Simulation summary

Crystal  Space group  Case  Functional  Remark  Result
In₂SSeTe  Cm  -  r2SCAN+D3(BJ)  -  density of states within about 0.2 eV of the Fermi energy 0.258 states/eV per atom
RuRhAlSi(110) surface  F4̄3m  4.2 Å thick film  r2SCAN  doubtful  density of states within about 0.2 eV of the Fermi energy 0.633 states/eV per atom
Pt₂Cu(0001) surface  P6₃/mmc  13.2 Å thick film  r2SCAN+D3(BJ)-ATM  doubtful  density of states within about 0.2 eV of the Fermi energy 0.937 states/eV per atom
UNI  P4/nmm  freestanding sheet, 1-layer slab  BEEF-vdW  doubtful  density of states within about 0.2 eV of the Fermi energy 1.316 states/eV per atom; spin polarisation of the electronic states near the Fermi level 100 %
manganese(IV) oxide  -  (001)-oriented slab, around 10 angstroms thick, outermost oxygen swapped out for sulfur  PBEsol  -  density of states within about 0.2 eV of the Fermi energy 0.214 states/eV per atom; spin polarisation of the electronic states near the Fermi level 20.08 %; maximum spin magnetic moment on a single atom 2.596 Bohr magnetons
MgZr3Pt2PdIn2  Amm2  -  r2SCAN+SOC  -  density of states within about 0.2 eV of the Fermi energy 0.403 states/eV per atom
CaCuBi  -  (110)-oriented slab, roughly 9 angstroms thick  PBEsol+D3(BJ)  -  density of states within about 0.2 eV of the Fermi energy 0.142 states/eV per atom
KCuFCl₂(100) surface  I4/mcm  10.5 Å thick film  LDA  -  density of states within about 0.2 eV of the Fermi energy 0.224 states/eV per atom
Li₂BaMg₂Si₂  R3̄m  -  BLYP  -  density of states within about 0.2 eV of the Fermi energy 0.106 states/eV per atom
Nb₅Bi(100) surface  Cmmm  6.9 Å thick film  r2SCAN  doubtful  density of states within about 0.2 eV of the Fermi energy 0.875 states/eV per atom
VNbO₄  Cmm2  -  optB88-vdW  -  density of states within about 0.2 eV of the Fermi energy 0.515 states/eV per atom; spin polarisation of the electronic states near the Fermi level 79.41 %; maximum spin magnetic moment on a single atom 1.454 Bohr magnetons
Co₅Ni  P6̄2m  -  BEEF-vdW  -  density of states within about 0.2 eV of the Fermi energy 0.862 states/eV per atom; spin polarisation of the electronic states near the Fermi level -67.94 %; maximum spin magnetic moment on a single atom 1.636 Bohr magnetons
YZr₅Zn₆(001) surface  Immm  14.1 Å thick film  WC  -  density of states within about 0.2 eV of the Fermi energy 0.891 states/eV per atom
La3In2Ga2  C2/m  (010) surface, 4.1 Å film  HSE06  -  density of states within about 0.2 eV of the Fermi energy 0.896 states/eV per atom
BaCuBiAs  P4/nmm  (100) surface, 4.4 Å film  LDA  doubtful  density of states within about 0.2 eV of the Fermi energy 0.401 states/eV per atom
Fe₄Pt₂Pd₃(100) surface  C2/m  12.0 Å thick film  HSE06  -  density of states within about 0.2 eV of the Fermi energy 0.366 states/eV per atom; maximum spin magnetic moment on a single atom 3.600 Bohr magnetons
TiVMo2N4  P3m1  (11-20) surface, 7.0 Å film  r2SCAN+SOC  -  density of states within about 0.2 eV of the Fermi energy 0.468 states/eV per atom
Hf₅Zn(010) surface  Cmmm  6.5 Å thick film  r2SCAN  -  density of states within about 0.2 eV of the Fermi energy 1.829 states/eV per atom
Ti₄NiGaN₂(112̄0) surface  P6̄m2  7.4 Å thick film  r2SCAN  -  density of states within about 0.2 eV of the Fermi energy 0.663 states/eV per atom
ReB2-type ruthenium diboride(112̄0) surface  -  8.7 Å thick film  LDA  -  density of states within about 0.2 eV of the Fermi energy 0.313 states/eV per atom
Cd₄FeOSe₄(100) surface  I4̄  4.5 Å thick film  LDA  -  density of states within about 0.2 eV of the Fermi energy 0.134 states/eV per atom; spin polarisation of the electronic states near the Fermi level -29.14 %; maximum spin magnetic moment on a single atom 3.562 Bohr magnetons
Ta₂WN₃  P6̄m2  -  EV93  -  density of states within about 0.2 eV of the Fermi energy 0.370 states/eV per atom
TaPtSe₅  Cmcm  freestanding sheet, 2 layers thick  N12-SX  -  density of states within about 0.2 eV of the Fermi energy 0.148 states/eV per atom
Ag4In  R-3m  (10-11) surface, 7.7 Å film  HSE06  -  density of states within about 0.2 eV of the Fermi energy 0.298 states/eV per atom